* Na2 O3 Ti1 in C2/c, #15: DFT (r2SCAN) elastic constant (C44) 28.9 GPa, elastic constant (C55) 56.5 GPa, elastic constant (C66) 47.4 GPa, elastic constant (C15) -11.3 GPa, elastic constant (C25) 7.1 GPa, elastic constant (C35) -36.9 GPa